{"compound": "the reaction HCOOH* → CHOH* + O* on Ru(10-15) precovered with 8.9 CO per nm²", "system": "1.35 nm² cell", "method": "harmonic transition-state theory on rev-vdW-DF2", "remark": "this method missed its lab check on clean surfaces' barriers; the layer rearranges into a higher form than its reference, and a lower one may exist; the barrier may be too high, as the path starts above the reactants' lowest state; the search may have missed a lower arrangement of the layer", "log10 of the forward rate constant in s⁻¹ (200 °C)": -0.8, "log10 of the forward rate constant in s⁻¹ (300 °C)": 1.5, "log10 of the forward rate constant in s⁻¹ (400 °C)": 3.1, "log10 of the backward rate constant in s⁻¹ (300 °C, per site at unit coverages)": 4.8}
{"compound": "GeS₂ (amorphous)", "system": "one Ne atom, most stable location in one simulation box, center-to-nearest-atom distance in undisturbed glass: 3.13 Å, shortest contact: Ne···S 3.15 Å", "method": "PBE0-D3(BJ) on r2SCAN+rVV10 geometries", "remark": "not checked against measurements; a learned potential made the glass", "solution energy (from the free gas, negative if bound) [eV]": -0.04}
{"compound": "zinc-blende ZnS(110), with one H2S for each top Zn, a third of them split into SH and H", "system": "band of the rock of SH2 bonded to Zn (mixed with the wag of SH2 bonded to Zn; 2 modes per cell) at the reacting site after the step S-H* + SiMe3(NMe2) → S-SiMe3* + HNMe2, 1.2 nm² cell", "method": "r2SCAN+rVV10", "remark": "the product may have lower forms", "harmonic wavenumber of the band's lowest mode [cm-1]": 612, "harmonic wavenumber of the band's highest mode [cm-1]": 640}
{"compound": "β-gallium sesquioxide", "system": "Fe_Ga-Zn_Ga pair, charge +2, spin 3, on the Ga site with 4 O at a mean 1.84 Å and the Ga site with 6 O at a mean 2.00 Å, about C1 symmetry, nucleus: O with 2 Ga at 1.91 to 2.05 Å and 1 Zn at 2.00 Å, 4.7 Å from the atom with the most spin", "method": "HSE06", "remark": "the ground state is unsure", "isotropic ¹⁷O hyperfine coupling a [MHz]": -11.4, "axial ¹⁷O hyperfine coupling b (A∥ = a + 2b) [MHz]": -18.8, "quadrupole coupling eQVzz/h of ¹⁷O [MHz]": -9.71, "field-gradient asymmetry η": 0.23, "net spin on the atom (in its Voronoi cell) [electrons]": 0.725, "net s spin on the atom (in its PAW sphere) [electrons]": 0.014}
{"compound": "amorphous In-Ga-Zn oxide (In:Ga:Zn = 3:2:1)", "system": "Ga atom (bonded to 5 O; 3.84 Å from the defect) at interstitial H (charge -1; as H on metal; nearest metals In at 1.8 Å, Ga at 2.0 Å, Zn at 2.0 Å, Ga at 2.8 Å and Ga at 3.1 Å)", "method": "LAK on r2SCAN geometries", "remark": "such values missed their lab check; a learned potential made the glass; usually not the lowest form at this charge", "quadrupole coupling C_Q of ⁷¹Ga [MHz]": 23.3}
{"compound": "amorphous In-Ga-Zn-O (In:Ga:Zn = 5:1:3)", "system": "random atom, in the absence of defects", "method": "HSE06 ΔSCF on r2SCAN geometries", "remark": "not checked against measurements; a learned potential made the glass", "core-level Ga 2p binding-energy shift (relative to its element's mean in the defect-free film, mean over 12 sites) [eV]": -0.08, "core-level Ga 2p binding-energy shift (relative to its element's mean in the defect-free film, lowest of 12 sites) [eV]": -0.53, "core-level Ga 2p binding-energy shift (relative to its element's mean in the defect-free film, highest of 12 sites) [eV]": 0.35, "scatter (1σ) of the core-level Ga 2p binding-energy shift (over 12 sites) [eV]": 0.26, "core-level In 3d binding-energy shift (relative to its element's mean in the defect-free film, mean over 12 sites) [eV]": -0.05, "core-level In 3d binding-energy shift (relative to its element's mean in the defect-free film, lowest of 12 sites) [eV]": -0.39}
{"compound": "amorphous In-Ga-Zn oxide (In:Ga:Zn = 1:4:1)", "system": "Ga atom (neighbours O at 1.83, 1.85, 1.85, 2.01 and 2.17 Å; nearest metal Ga at 2.93 Å), defect-free, quenched sample 7", "method": "r2SCAN ΔSCF", "remark": "not checked against measurements; a learned potential made the glass", "core-level Ga 2p binding-energy shift (relative to its element's mean in the defect-free film) [eV]": -0.14}
{"compound": "amorphous indium zinc oxide with an atomic In:Zn ratio of 1:1", "system": "metal with a share of the trapped electrons at an O vacancy holding one H (charge -1; with two electrons trapped on metals)", "method": "r2SCAN ΔSCF", "remark": "not checked against measurements; a learned potential made the glass; most sites may ionize in a larger cell; most sites are probably less stable than at charge +1", "scatter (1σ) of the core-level Zn 2p binding-energy shift (over 7 sites where that is Zn) [eV]": 0.33}